Computed values

r2SCAN+rVV10 predicts that the band of the antisymmetric deformation of CH3 bonded to C (2 modes per cell) at the reacting site after the step O-H* + Ru(EtCp)(dmpd) → O-Ru(EtCp)* + Hdmpd (dmpd = 2,4-dimethylpentadienyl) on α-cristobalite SiO2(101) surface with 4.9 single silanol groups per nm² (1.6 nm² supercell) (remark: not checked against measurements; the product may have lower forms) has a per-cell infrared absorption intensity for light polarized normal to the surface of 1.7 km/mol.

RPBE//rev-vdW-DF2 predicts that the reaction NbH3(Cp)* → NbH2(Cp)* + H* on Si-terminated NbSi2(10-12) (remark: the surface itself rearranges) has a forward barrier E_a,fwd, referenced to the adsorbed reactant of 0.29 eV.

harmonic transition-state theory on optB88-vdW//rev-vdW-DF2 gives the reaction Mo((CH3)3CN)2(N(CH3)2)2* → Mo(CH3C(CH2)(CH3)N)((CH3)3CN)(N(CH3)2)2* + H* on Mo(110) precovered with 9.1 NH per nm² (1.75 nm² surface supercell) (remark: the same calculation in rev-vdW-DF2 missed its lab check on clean surfaces' barriers; it may split as it lands; the layer rearranges into a higher form than its reference, and a lower one may exist; getting through the layer probably has a higher barrier; may be too fast, as any rise to the separated fragments isn't counted) a 200 °C forward rate constant, log10(k/s⁻¹) of -0.9, a 300 °C forward rate constant, log10(k/s⁻¹) of 0.4 and a 400 °C forward rate constant, log10(k/s⁻¹) of 1.4.

transition-state theory on optB88-vdW//r2SCAN+rVV10 predicts that tricarbonyl(1,3-cyclohexadiene)ruthenium adsorbed on a full inhibitor layer of aniline (bound by aniline → C6H6N* + ½ H2; 1.9 per nm²) on clean Ru(0001) (1.57 nm² surface unit cell) (remark: not checked against measurements; with estimated vibrations) has an Arrhenius activation energy of molecular desorption at 250 °C of 0.85 eV, a base-10 logarithm of the rate constant for desorption of the intact molecule in s⁻¹ at 150 °C of 7.9, a base-10 logarithm of the rate constant for desorption of the intact molecule in s⁻¹ at 250 °C of 9.9 and a base-10 logarithm of the rate constant for desorption of the intact molecule in s⁻¹ at 350 °C of 11.2.

hybrid DFT (HSE06) gives a vacancy of P in free-standing monolayer phosphorene (remark: not checked against measurements) a formation energy when neutral (from black P) of 1.81 eV and a formation energy when neutral (with P from the monolayer itself) of 1.82 eV.

hybrid DFT (HSE06) gives a gallium-on-nitrogen antisite defect in wurtzite gallium nitride (charge +3, spin 1/2, about Cs symmetry, nucleus: Ga with 4 N at 1.92 to 1.96 Å, 4.63 Å from the atom with the most spin, mean of 2 alike) (remark: this charge is never the stable one; the sign means little, as η is near 1) a ⁶⁹Ga quadrupolar coupling constant C_Q of 12.7 MHz and a quadrupolar asymmetry parameter η_Q of 0.90.

harmonic transition-state theory on rev-vdW-DF2 gives the reaction Ti(CH3NCH2)* → Ti* + CH3NCH2* on Si/Ti-terminated Ti5Si3(0001) (remark: this method missed its lab check on barriers) a 200 °C forward rate constant, log10(k/s⁻¹) of 6.2, a 300 °C forward rate constant, log10(k/s⁻¹) of 7.4 and a 400 °C forward rate constant, log10(k/s⁻¹) of 8.2.

RPBE//rev-vdW-DF2 gives cyclo-CH(O)CHCHCHCH adsorbed on Ni(111) (remark: the same calculation in rev-vdW-DF2 missed its lab check) an E_form (ref. H2O(g), CH4(g), H2(g)) of 7.54 eV.

r2SCAN-D4/SMD//B3LYP-D4 gives the aqueous cleavage of the Sc-N bond of Sc(OH)2(H2O)-NHSc(OH)2(H2O) (a cluster model of ScN) by H2O2 (keeping its O-O bond) (1 M etchant, 3 extra explicit solvent waters, competing path to the lowest found, bond from metal to incoming group forms first) (remark: this method missed its lab check; the metal has fewer neighbors than in many solids, so may react far more easily than its film; the metal may hold too few waters; ωB97M-V's barriers on metals are below measured ones; forms with a further bridge, which can be much lower, were left out) a ΔG‡(25 °C, largest rise from reactants or any earlier minimum) of 47.2 kJ/mol.

ωB97X-D3(BJ) gives gaseous Hguan⁺ (doublet, cation of: N,N'-diisopropyl-N'',N''-dimethylguanidine) a zero-point energy correction of 8.228 eV.

DD-RSH-CAM gives a chromium-for-titanium substitution in tetragonal PTO in No. 99 (remark: this method missed its lab check on levels) a ZPL energy for electron capture by the 0 charge state of 3.28 eV, a relaxation energy for electron capture in charge state 0 of 1.40 eV, a ⟨ħω⟩ (e⁻ capture, initial q = 0) of 88 meV, a classical energy barrier to non-radiative electron capture by the defect in charge state 0 of 0.63 eV, a peak emission energy E_em for electron capture at charge 0 (if radiative) of 1.88 eV and an emission linewidth at room temperature for electron capture by the 0 charge state of 0.85 eV.

r2SCAN+rVV10 on rescaled rev-vdW-DF2 geometries predicts that one O-for-Si substitution 4.4 Å deep in tetragonal MoSi2(112) with Si termination (O does not stay on-site when relaxed) (remark: the same calculation in rev-vdW-DF2 missed its lab check on pure metals) has a substitution energy ΔE_sub (O reservoir: H2O gas minus H2, Si reservoir: solid Si) of 3.61 eV.

DFT (PBEsol) predicts that HfO2 (polar orthorhombic, Pca2_1) with Y on 6.25% of cation sites and O-site vacancies of which 1.56% of O sites are compensating and 1.56% uncompensated (σ = 0, Hf30Y2O62 SQS (one configuration), monodomain, direction 1 = longest axis, direction 3 = +P defined from the fluorite structure) (remark: not checked against measurements) has a piezoelectric modulus d33 of -2.5 pm/V, a piezoelectric modulus d31 of -1.7 pm/V, a piezoelectric modulus d32 of -1.9 pm/V, a piezoelectric modulus d15 of -2.0 pm/V, a piezoelectric modulus d24 of 8.3 pm/V and a d33,f (clamped film, along c) of -3.69 pm/V.

ωB97M-V//PBE0-D3(BJ) predicts that the gas-phase reaction GaH2(NH2) → GaH + NH3 (remark: not checked against measurements) has a reaction enthalpy ΔH_r at T = 298 K of 107.4 kJ/mol, a Gibbs free energy change of the reaction at 298 K and 1 bar of 69 kJ/mol, a Gibbs free energy change of the reaction at 500 K and 1 bar of 43 kJ/mol and a Gibbs free energy change of the reaction at 700 K and 1 bar of 19 kJ/mol.

DFT (PBEsol) predicts that As on Ga's site in zinc-blende GaP in F-43m (charge +2) has an As self-force constant (same in all directions) of 12.1 eV/Å².

ωB97X-D3(BJ) gives gaseous SFCl (name: chlorofluorosulfur) a harmonic vibrational wavenumber (mode 1 of 3, in increasing order) of 283 1/cm, a harmonic vibrational wavenumber (mode 2 of 3, in increasing order) of 574 1/cm and a harmonic vibrational wavenumber (mode 3 of 3, in increasing order) of 822 1/cm.